Simulation summary

amorphous In-Ga mixed oxide with a molar In-to-Ga ratio of 1:5, Ga atom (bonded to 4 O; 3.72 Å from the defect) at interstitial H (charge +1; as a hydroxyl; nearest metals Ga at 2.4 Å, Ga at 2.6 Å, Ga at 2.7 Å, In at 2.8 Å and In at 2.9 Å); r²SCAN (remark: such values missed their lab check; a learned potential made the glass); quadrupole interaction constant C_Q of the ⁷¹Ga nucleus 32.7 MHz; quadrupolar asymmetry parameter η<sub>Q</sub> 0.47
amorphous In-Ga mixed oxide with a molar In-to-Ga ratio of 1:1, Ga atom (bonded to 4 O; 3.19 Å from the defect) at interstitial H (charge -1; as a hydroxyl; nearest metals Ga at 2.6 Å, In at 2.6 Å, In at 2.6 Å, Ga at 3.1 Å and In at 3.2 Å); r²SCAN (remark: such values missed their lab check; a learned potential made the glass; it may ionize in a larger cell; metals trap two of the electrons, and in HSE06 such forms are almost never as stable as charge +1; includes a lasting rearrangement of the glass); quadrupole interaction constant C_Q of the ⁷¹Ga nucleus -20.5 MHz; quadrupolar asymmetry parameter η<sub>Q</sub> 0.55
amorphous Ga-Zn mixed oxide with a molar Ga-to-Zn ratio of 2:1, Ga atom (bonded to 4 O; 3.26 Å from the defect) at an O vacancy holding two H (charge +2; as one H on metal and a hydroxyl; the missing O was bonded to 2 Ga and 2 Zn; nearest metals Ga at 1.7 Å, Ga at 2.3 Å, Zn at 2.4 Å, Zn at 2.5 Å and Ga at 3.5 Å); HSE06 on r²SCAN geometries (remark: such values missed their lab check; a learned potential made the glass); quadrupole interaction constant C_Q of the ⁷¹Ga nucleus -9.0 MHz
amorphous Ga-Zn mixed oxide with a molar Ga-to-Zn ratio of 1:2, Ga atom (bonded to 4 O; 2.28 Å from the defect) at interstitial H (charge +1; as a hydroxyl; nearest metals Ga at 2.3 Å, Zn at 2.4 Å, Ga at 2.4 Å, Ga at 2.6 Å and Zn at 2.7 Å); HSE06 on r²SCAN geometries (remark: such values missed their lab check; a learned potential made the glass); quadrupole interaction constant C_Q of the ⁷¹Ga nucleus 7.9 MHz
amorphous InGaZnO_x (In/Ga/Zn molar ratio 1/3/6), Ga atom (bonded to 4 O; 3.76 Å from the defect) at interstitial H (charge +1; as a hydroxyl; nearest metals Zn at 2.5 Å, Ga at 2.7 Å, In at 2.8 Å, Zn at 3.0 Å and Zn at 3.1 Å); r²SCAN (remark: such values missed their lab check; a learned potential made the glass); quadrupole interaction constant C_Q of the ⁷¹Ga nucleus -12.0 MHz; quadrupolar asymmetry parameter η<sub>Q</sub> 0.53
amorphous InGaZnO_x (In/Ga/Zn molar ratio 1/3/2), Ga atom (bonded to 4 O; 3.59 Å from the defect) at interstitial H (charge -1; as a hydroxyl; nearest metals Ga at 2.3 Å, Zn at 2.5 Å, Zn at 3.0 Å, In at 3.2 Å and Zn at 3.4 Å); LAK on r²SCAN geometries (remark: such values missed their lab check; a learned potential made the glass; metals trap two of the electrons, and in HSE06 such forms are almost never as stable as charge +1); quadrupole interaction constant C_Q of the ⁷¹Ga nucleus -17.3 MHz
amorphous Ga-Zn mixed oxide with a molar Ga-to-Zn ratio of 5:1, Ga atom (bonded to 4 O; 3.72 Å from the defect) at an O vacancy (charge 0; the missing O was bonded to 3 Ga; nearest metals Ga at 1.5 Å, Ga at 1.6 Å, Ga at 2.3 Å, Ga at 3.4 Å and Ga at 3.4 Å); r²SCAN (remark: such values missed their lab check; a learned potential made the glass); quadrupole interaction constant C_Q of the ⁷¹Ga nucleus 8.2 MHz; quadrupolar asymmetry parameter η<sub>Q</sub> 0.81
amorphous InGaZnO_x (In/Ga/Zn molar ratio 3/1/2), Ga atom (bonded to 4 O; 3.88 Å from the defect) at an O vacancy with one H 3.6 Å away (charge -1; as H on metal; the missing O was bonded to 3 In and 1 Ga; the metals nearest to the vacant site are Zn at 1.5 Å, Ga at 1.6 Å, In at 2.5 Å, Zn at 2.8 Å and Zn at 3.5 Å); r²SCAN (remark: such values missed their lab check; a learned potential made the glass; it may ionize in a larger cell; metals trap two of the electrons, and in HSE06 such forms are almost never as stable as charge +1); quadrupole interaction constant C_Q of the ⁷¹Ga nucleus 12.1 MHz; quadrupolar asymmetry parameter η<sub>Q</sub> 0.68
amorphous InGaZnO_x (In/Ga/Zn molar ratio 10/1/1), Ga atom (bonded to 4 O; 3.32 Å from the defect) at interstitial H (charge -1; as H on metal; nearest metals In at 1.8 Å, Zn at 2.7 Å, In at 2.9 Å, In at 3.3 Å and Ga at 3.3 Å); HSE06 on r²SCAN geometries (remark: such values missed their lab check; a learned potential made the glass; the structure isn't a minimum in HSE06; usually not the lowest form at this charge); quadrupole interaction constant C_Q of the ⁷¹Ga nucleus 13.4 MHz
amorphous In-Ga oxide (In:Ga = 1:2), Ga atom (bonded to 5 O; 3.07 Å from the defect) at interstitial H (charge -1; as H on metal; nearest metals Ga at 1.6 Å, Ga at 2.2 Å, Ga at 2.6 Å, In at 2.8 Å and Ga at 3.1 Å); HSE06 on r²SCAN geometries (remark: such values missed their lab check; a learned potential made the glass; usually not the lowest form at this charge); quadrupole interaction constant C_Q of the ⁷¹Ga nucleus -15.4 MHz
amorphous InGaZnO4 (cooled at 270 K/ps), Ga atom (bonded to 5 O; 3.63 Å from the defect) at an O vacancy with one H 3.5 Å away (charge -1; as H on metal; the missing O was bonded to 1 In and 3 Zn; the metals nearest to the vacant site are In at 1.6 Å, In at 1.8 Å, Zn at 2.0 Å, Zn at 3.6 Å and In at 3.9 Å); HSE06 on r²SCAN geometries (remark: such values missed their lab check; a learned potential made the glass; metals trap two of the electrons, and in HSE06 such forms are almost never as stable as charge +1; includes a lasting rearrangement of the glass); quadrupole interaction constant C_Q of the ⁷¹Ga nucleus 16.7 MHz
amorphous Ga-Zn mixed oxide with a molar Ga-to-Zn ratio of 1:1, Ga atom (with a share of the trapped electrons; neighbours O at 1.83, 1.87 and 1.92 Å; nearest metal Zn at 2.48 Å; 1.68 Å from the defect) at an O vacancy (charge 0; the missing O was bonded to 1 Ga and 2 Zn; nearest metals Zn at 1.4 Å, Ga at 1.7 Å, Zn at 1.9 Å, Ga at 3.1 Å and Ga at 3.4 Å); r²SCAN (remark: such values missed their lab check; a learned potential made the glass); quadrupole interaction constant C_Q of the ⁷¹Ga nucleus -14.0 MHz; quadrupolar asymmetry parameter η<sub>Q</sub> 0.82
amorphous InGaZnO_x (In/Ga/Zn molar ratio 2/3/1), Ga atom (bonded to 4 O; 3.64 Å from the defect) at an O vacancy (charge +2; the missing O was bonded to 3 In; nearest metals In at 2.2 Å, In at 2.4 Å, In at 2.7 Å, Ga at 2.8 Å and Zn at 3.3 Å); r²SCAN (remark: such values missed their lab check; a learned potential made the glass); quadrupole interaction constant C_Q of the ⁷¹Ga nucleus -13.4 MHz; quadrupolar asymmetry parameter η<sub>Q</sub> 0.88
amorphous In-Ga-Zn oxide (In:Ga:Zn = 3:2:1), Ga atom (bonded to 4 O; 3.06 Å from the defect) at an O vacancy with one H 2.3 Å away (charge -1; as H on metal; the missing O was bonded to 2 In and 2 Ga; the metals nearest to the vacant site are In at 1.8 Å, Ga at 2.2 Å, In at 2.4 Å, Ga at 2.4 Å and In at 2.8 Å); LAK on r²SCAN geometries (remark: such values missed their lab check; a learned potential made the glass; metals trap two of the electrons, and in HSE06 such forms are almost never as stable as charge +1); quadrupole interaction constant C_Q of the ⁷¹Ga nucleus 23.8 MHz
amorphous InGaZnO_x (In/Ga/Zn molar ratio 2/1/1), Ga atom (bonded to 4 O; 3.37 Å from the defect) at an O vacancy holding one H (charge -1; as H on metal; the missing O was bonded to 3 In and 1 Zn; nearest metals Zn at 1.7 Å, In at 1.9 Å, In at 2.0 Å, In at 2.4 Å and Ga at 3.7 Å); LAK on r²SCAN geometries (remark: such values missed their lab check; a learned potential made the glass; it may ionize in a larger cell; metals trap two of the electrons, and in HSE06 such forms are almost never as stable as charge +1); quadrupole interaction constant C_Q of the ⁷¹Ga nucleus 20.1 MHz
amorphous In-Ga-Zn oxide (In:Ga:Zn = 4:2:3), Ga atom (bonded to 5 O; 3.96 Å from the defect) at an O vacancy with one H 2.8 Å away (charge -1; as H on metal; the missing O was bonded to 3 In; the metals nearest to the vacant site are In at 1.9 Å, In at 2.0 Å, In at 2.5 Å, In at 3.1 Å and In at 3.2 Å); LAK on r²SCAN geometries (remark: such values missed their lab check; a learned potential made the glass; metals trap two of the electrons, and in HSE06 such forms are almost never as stable as charge +1); quadrupole interaction constant C_Q of the ⁷¹Ga nucleus -20.6 MHz
amorphous In-Ga oxide (In:Ga = 2:1), Ga atom (neighbours O at 1.87, 1.91, 1.96 and 2.24 Å; H at 1.64 Å; nearest metal Ga at 2.81 Å; 1.64 Å from the defect) at an O vacancy holding one H (charge +1; as H on metal; the missing O was bonded to 2 In and 2 Ga; nearest metals Ga at 1.8 Å, In at 2.2 Å, Ga at 2.3 Å, In at 2.4 Å and Ga at 3.4 Å); r²SCAN (remark: such values missed their lab check; a learned potential made the glass; the structure isn't a minimum in HSE06; the sign means little, as η is near 1); quadrupole interaction constant C_Q of the ⁷¹Ga nucleus 18.7 MHz; quadrupolar asymmetry parameter η<sub>Q</sub> 0.95
a-Ga<sub>2</sub>O<sub>3</sub>, Ga atom (bonded to 4 O; 2.76 Å from the defect) at interstitial H (charge -1; as H on metal; nearest metals Ga at 1.6 Å, Ga at 1.8 Å, Ga at 2.8 Å, Ga at 2.9 Å and Ga at 3.0 Å); LAK on r²SCAN geometries (remark: such values missed their lab check; a learned potential made the glass; usually not the lowest form at this charge); quadrupole interaction constant C_Q of the ⁷¹Ga nucleus -23.8 MHz
amorphous In-Ga-Zn oxide (In:Ga:Zn = 1:1:2), Ga atom (bonded to 4 O; 3.29 Å from the defect) at an O vacancy holding one H (charge -1; as H on metal; the missing O was bonded to 1 Ga and 2 Zn; nearest metals Zn at 1.6 Å, Ga at 1.7 Å, Zn at 2.1 Å, Zn at 3.2 Å and Ga at 3.3 Å); r²SCAN (remark: such values missed their lab check; a learned potential made the glass; it may ionize in a larger cell; metals trap two of the electrons, and in HSE06 such forms are almost never as stable as charge +1); quadrupole interaction constant C_Q of the ⁷¹Ga nucleus -17.9 MHz; quadrupolar asymmetry parameter η<sub>Q</sub> 0.80
amorphous InGaZnO_x (In/Ga/Zn molar ratio 5/1/3), Ga atom (bonded to 4 O; 2.30 Å from the defect) at interstitial H (charge +1; as a hydroxyl; nearest metals Ga at 2.3 Å, In at 2.5 Å, Ga at 2.8 Å, In at 2.9 Å and Zn at 3.0 Å); r²SCAN (remark: such values missed their lab check; a learned potential made the glass; includes a lasting rearrangement of the glass); quadrupole interaction constant C_Q of the ⁷¹Ga nucleus 22.2 MHz; quadrupolar asymmetry parameter η<sub>Q</sub> 0.41
amorphous In-Ga-Zn oxide (In:Ga:Zn = 2:1:3), Ga atom (bonded to 4 O; 3.82 Å from the defect) at an O vacancy (charge 0; the missing O was bonded to 3 In and 1 Zn; nearest metals Zn at 1.9 Å, In at 1.9 Å, In at 2.1 Å, In at 2.3 Å and Ga at 3.3 Å); LAK on r²SCAN geometries (remark: such values missed their lab check; a learned potential made the glass); quadrupole interaction constant C_Q of the ⁷¹Ga nucleus -13.2 MHz
amorphous In-Ga-Zn oxide (In:Ga:Zn = 1:1:4), Ga atom (bonded to 4 O; 3.96 Å from the defect) at an O vacancy with one H 3.0 Å away (charge -1; as H on metal; the missing O was bonded to 1 In and 2 Zn; the metals nearest to the vacant site are In at 1.5 Å, Zn at 1.7 Å, Zn at 2.6 Å, Ga at 3.1 Å and Zn at 3.1 Å); HSE06 on r²SCAN geometries (remark: such values missed their lab check; a learned potential made the glass; metals trap two of the electrons, and in HSE06 such forms are almost never as stable as charge +1); quadrupole interaction constant C_Q of the ⁷¹Ga nucleus 21.9 MHz
amorphous InGaZnO_x (In/Ga/Zn molar ratio 3/1/1), Ga atom (bonded to 4 O at 1.82 to 1.86 Å), defect-free, quenched sample 6; HSE06 on r²SCAN geometries (remark: such values missed their lab check; a learned potential made the glass); quadrupole interaction constant C_Q of the ⁷¹Ga nucleus 19.1 MHz
amorphous In-Ga-Zn oxide (In:Ga:Zn = 1:4:1), Ga atom (neighbours O at 1.83, 1.89 and 1.94 Å; H at 1.52 Å; nearest metal Ga at 3.11 Å; 1.52 Å from the defect) at an O vacancy holding one H (charge -1; as H on metal; the missing O was bonded to 1 In and 2 Ga; nearest metals In at 1.7 Å, Ga at 1.9 Å, Ga at 1.9 Å, Ga at 3.2 Å and Ga at 3.6 Å); LAK on r²SCAN geometries (remark: such values missed their lab check; a learned potential made the glass; metals trap two of the electrons, and in HSE06 such forms are almost never as stable as charge +1); quadrupole interaction constant C_Q of the ⁷¹Ga nucleus -26.2 MHz; quadrupolar asymmetry parameter η<sub>Q</sub> 0.46